{"compound": "tetragonal Y5Pd2Cu2", "space_group": "I4/mmm", "method": "r2SCAN meta-GGA", "volume [A^3/atom]": 22.4}
{"compound": "trigonal NaTbMgZr2B5", "space_group": "P-3", "method": "r²SCAN+rVV10", "volume [A^3/atom]": 15.9}
{"compound": "Sc6Nb2C7", "space_group": "Fm-3m", "method": "r²SCANh", "volume [A^3/atom]": 12.9}
{"compound": "ScGa2AlO6", "space_group": "Pna21", "method": "PBE0", "volume [A^3/atom]": 10.6}